| formula | system | functional | remark | initial-state contribution to the Ga 1s binding energy shift from the average over Ga atoms in the defect-free film [eV] | Ga 1s BE shift (initial state only, same atom, defective minus pristine) [eV] |
|---|---|---|---|---|---|
| InGaZnO4 (amorphous, quench rate = 3 K/ps) | Ga atom (bonded to 5 O; 3.64 Å from the defect) at an O vacancy (charge +2; the missing O was bonded to 2 In, 1 Ga and 1 Zn; nearest metals In at 2.3 Å, Zn at 2.4 Å, In at 2.4 Å, Ga at 2.7 Å and Zn at 3.2 Å) | r2SCAN | not checked against measurements; a learned potential made the glass; without the cell's charged background, about 0.2 eV higher per unit of positive charge; with the core hole its sign may differ | 0.65 | 0.35 |